DFT results

compound & symmetry & theory & result \\
\hline
C$_4$H$_{10}$N$_4$Si & P2$_1$ & r²SCAN with spin–orbit coupling & spin splitting of the valence band 1 meV; magnitude of the conduction-band spin splitting 0.00 meV \\
C22H24CdCl2N8O2S2 & P-1 & r²SCAN with spin–orbit coupling & spin splitting of the valence band 0.00 meV; valence-band linear Rashba/Dresselhaus spin-splitting coefficient 0.00 eV Å; magnitude of the conduction-band spin splitting 0.00 meV; k-linear conduction-band spin-splitting coefficient 0.00 eV Å \\
PbSbO2Cl & Cmcm & r²SCAN with spin–orbit coupling & spin splitting of the valence band 0.00 meV; valence-band linear Rashba/Dresselhaus spin-splitting coefficient 0.00 eV Å; magnitude of the conduction-band spin splitting 0.00 meV; k-linear conduction-band spin-splitting coefficient 0.00 eV Å \\
YIn2AlS6 & C2/c & r²SCAN with spin–orbit coupling & spin splitting of the valence band 0.00 meV; valence-band linear Rashba/Dresselhaus spin-splitting coefficient 0.00 eV Å; magnitude of the conduction-band spin splitting 0.00 meV; k-linear conduction-band spin-splitting coefficient 0.00 eV Å \\
Cs2Cu2ThTe4 & C2/m & r²SCAN with spin–orbit coupling & spin splitting of the valence band 0.00 meV; valence-band linear Rashba/Dresselhaus spin-splitting coefficient 0.00 eV Å; magnitude of the conduction-band spin splitting 0.00 meV; k-linear conduction-band spin-splitting coefficient 0.00 eV Å \\
Li$_2$C$_2$N$_8$·2H$_2$O & P$\bar{1}$ & r²SCAN with spin–orbit coupling & spin splitting of the valence band 0.00 meV; valence-band linear Rashba/Dresselhaus spin-splitting coefficient 0.00 eV Å; magnitude of the conduction-band spin splitting 0.00 meV; k-linear conduction-band spin-splitting coefficient 0.00 eV Å \\
C$_4$H$_6$N$_6$O$_5$ & P2$_1$ & r²SCAN with spin–orbit coupling & spin splitting of the valence band 0.00 meV; magnitude of the conduction-band spin splitting 0.00 meV \\
S & P3221 & r²SCAN with spin–orbit coupling & spin splitting of the valence band 52 meV; magnitude of the conduction-band spin splitting 1 meV \\
ZrBi$_2$CaO$_6$ & R3 & r²SCAN with spin–orbit coupling & spin splitting of the valence band 30 meV; magnitude of the conduction-band spin splitting 420 meV; k-linear conduction-band spin-splitting coefficient 1.3 eV Å \\
SrBaSiO$_4$ & P2$_1$/m & r²SCAN with spin–orbit coupling & spin splitting of the valence band 0.00 meV; valence-band linear Rashba/Dresselhaus spin-splitting coefficient 0.00 eV Å; magnitude of the conduction-band spin splitting 0.00 meV; k-linear conduction-band spin-splitting coefficient 0.00 eV Å \\
CaGa2As2 & R-3m & r²SCAN with spin–orbit coupling & spin splitting of the valence band 0.00 meV; valence-band linear Rashba/Dresselhaus spin-splitting coefficient 0.00 eV Å; magnitude of the conduction-band spin splitting 0.00 meV; k-linear conduction-band spin-splitting coefficient 0.00 eV Å \\
NbK$_3$Te$_2$S$_2$ & Fmm2 & r²SCAN with spin–orbit coupling & spin splitting of the valence band 6 meV; valence-band linear Rashba/Dresselhaus spin-splitting coefficient 0.06 eV Å; magnitude of the conduction-band spin splitting 0.00 meV; k-linear conduction-band spin-splitting coefficient 0.11 eV Å \\
Cr$_2$AgKO$_7$ & Pnma & r²SCAN with spin–orbit coupling & spin splitting of the valence band 0.00 meV; valence-band linear Rashba/Dresselhaus spin-splitting coefficient 0.00 eV Å; magnitude of the conduction-band spin splitting 0.00 meV; k-linear conduction-band spin-splitting coefficient 0.00 eV Å \\
Th$_2$S$_5$ & Pbcn & r²SCAN with spin–orbit coupling & spin splitting of the valence band 0.00 meV; valence-band linear Rashba/Dresselhaus spin-splitting coefficient 0.00 eV Å; magnitude of the conduction-band spin splitting 0.00 meV; k-linear conduction-band spin-splitting coefficient 0.00 eV Å \\
C$_{23}$H$_{34}$O$_3$ & P1 & r²SCAN with spin–orbit coupling & spin splitting of the valence band 0.00 meV; magnitude of the conduction-band spin splitting 0.00 meV \\
WBaN$_3$ & P2 & r²SCAN with spin–orbit coupling & spin splitting of the valence band 6 meV; valence-band linear Rashba/Dresselhaus spin-splitting coefficient 0.16 eV Å; magnitude of the conduction-band spin splitting 13 meV; k-linear conduction-band spin-splitting coefficient 0.29 eV Å \\
AgCuK$_4$Sb$_2$ & C2/m & r²SCAN with spin–orbit coupling & spin splitting of the valence band 0.00 meV; valence-band linear Rashba/Dresselhaus spin-splitting coefficient 0.00 eV Å; magnitude of the conduction-band spin splitting 0.00 meV; k-linear conduction-band spin-splitting coefficient 0.00 eV Å \\
ScCsSe$_4$ & P4/nbm & r²SCAN with spin–orbit coupling & spin splitting of the valence band 0.00 meV; valence-band linear Rashba/Dresselhaus spin-splitting coefficient 0.00 eV Å; magnitude of the conduction-band spin splitting 0.00 meV; k-linear conduction-band spin-splitting coefficient 0.00 eV Å \\
CaB$_8$O$_{15}$H$_4$ & P2$_1$ & r²SCAN with spin–orbit coupling & spin splitting of the valence band 0.00 meV; magnitude of the conduction-band spin splitting 0.00 meV \\
TlLiNa$_2$Cl$_6$ & R3 & r²SCAN with spin–orbit coupling & spin splitting of the valence band 4 meV; magnitude of the conduction-band spin splitting 0.00 meV \\
C8H8BrNO2 & P21 & r²SCAN with spin–orbit coupling & spin splitting of the valence band 3 meV; magnitude of the conduction-band spin splitting 0.00 meV \\
Ca4BiO(PO4)3 & P21/m & r²SCAN with spin–orbit coupling & spin splitting of the valence band 0.00 meV; valence-band linear Rashba/Dresselhaus spin-splitting coefficient 0.00 eV Å; magnitude of the conduction-band spin splitting 0.00 meV; k-linear conduction-band spin-splitting coefficient 0.00 eV Å \\
CrTi3(PO4)6 & R3 & r²SCAN with spin–orbit coupling & spin splitting of the valence band 1 meV; magnitude of the conduction-band spin splitting 0.00 meV \\
Zn$_4$Cu$_2$Sr$_9$O$_{14}$ & C2/m & r²SCAN with spin–orbit coupling & spin splitting of the valence band 0.00 meV; valence-band linear Rashba/Dresselhaus spin-splitting coefficient 0.00 eV Å; magnitude of the conduction-band spin splitting 0.00 meV; k-linear conduction-band spin-splitting coefficient 0.00 eV Å \\